Calculated properties

Within ωB97M-V//r2SCAN+rVV10, the reaction Hf* + 4 F* + 4 HNMe2(g) → Hf vacancy + Hf(NMe2)4(g) + 4 HF(g) at a top Hf atom (originally bonded to 6 F; already out on the surface, 6.3 Å from its lattice site) on F-terminated m-HfO2(-111) (18.3 F nm⁻²) (reconstructed surface, 1.31 nm² cell) (remark: r2SCAN+rVV10 missed its lab check on which materials etch; the surface has many rebuilt forms, and lower ones may exist; the surface is metastable, as it has a lower form) is found to have a total reaction energy per atom removed of 7.31 eV. The reaction Y* + 3 F* + 3 SiBr4(g) → Y vacancy + YBr3(g) + 3 SiFBr3(g) at a top Y atom (originally bonded to 8 F) on YF3(010) (simulation cell with a 1.66 nm² cross-section parallel to the surface) was studied in rev-vdW-DF2//r2SCAN+rVV10 (remark: r2SCAN+rVV10 missed its lab check on which materials etch), where its total reaction energy per atom removed equals 4.37 eV.